Calculated properties

transition-state theory on RPBE//r²SCAN+rVV10 gives the etch step (*Si)(*SiH)SiF2 + HF(g) → (*Si)SiF3 + *SiH2 (HF breaking the Si-Si chain bond; once the site has reacted with 1 HF) on slab of Si(110) whose top-layer atoms are each capped with one H (1.25 nm² cell) (remark: r2SCAN+rVV10 missed its lab check on barriers) a log10 of the rate of passage through the TS in s⁻¹ per free site from the gas-phase reactant at 1 Torr and 25 °C of -18.4, a log10 of the rate of passage through the TS in s⁻¹ per free site from the gas-phase reactant at 1 Torr and 250 °C of -9.4 and a log10 of the rate of passage through the TS in s⁻¹ per free site from the gas-phase reactant at 1 Torr and 600 °C of -4.5.
transition-state theory on ωB97M-V//r²SCAN+rVV10 gives the reaction O-Hf(C5H5)(NMe2)2* + H → O-Hf(C5H5)(NMe2)(NMeCH2)* + H2 (hydrogen abstraction by a radical; following O-H* + HfCp(NMe2)3 → O-Hf(C5H5)(NMe2)2* + HNMe2; the grafted Hf is bonded to one O of the surface) on SiO2(101) surface (α-cristobalite) bearing 4.9 OH/nm² as single silanols (1.63 nm² cell) (remark: not checked against measurements) a log rate (base 10, s⁻¹ per free site) with the gas at 1 Torr as the initial state, at 100 °C of 3.0, a log rate (base 10, s⁻¹ per free site) with the gas at 1 Torr as the initial state, at 200 °C of 3.5, a log rate (base 10, s⁻¹ per free site) with the gas at 1 Torr as the initial state, at 300 °C of 3.9 and a log rate (base 10, s⁻¹ per free site) with the gas at 1 Torr as the initial state, at 400 °C of 4.1.